DFT results

compound, space group, functional, result
Pt2NiAl, P4/mmm, r2SCAN meta-GGA, magnetization 0.18 T; spin polarization at the Fermi level -52 %
Rb2ScTe3O12, R-3m, r2SCAN meta-GGA, magnetization 0.043 T; spin polarization at the Fermi level -99 %
TaFe2Pt, I-4m2, r2SCAN meta-GGA, magnetization 0.88 T; spin polarization at the Fermi level -53 %
Fe4Ni3, P6/mmm, r2SCAN meta-GGA, magnetization 1.94 T; spin polarization at the Fermi level -44 %
Ti2Fe3Ga, P63/mmc, r2SCAN meta-GGA, magnetization 0.53 T; spin polarization at the Fermi level 7 %
Sc3MnCo8, R3m, r2SCAN meta-GGA, magnetization 1.04 T; spin polarization at the Fermi level -68 %
V5Sb, Cmmm, r2SCAN meta-GGA, magnetization 0.084 T; spin polarization at the Fermi level 6 %
Sr3Co3O8, Cm, r2SCAN+U, magnetization 0.20 T
Ti12In3Ge, Pmmm, r2SCAN meta-GGA, magnetization 0.041 T; spin polarization at the Fermi level 14 %
SrPuO2Cl, P21/m, r2SCAN meta-GGA, magnetization 0.54 T
BaSrAmHfO6, P-1, r2SCAN meta-GGA, magnetization 0.38 T
V2FeB2, Immm, r2SCAN meta-GGA, magnetization 0.49 T; spin polarization at the Fermi level 21 %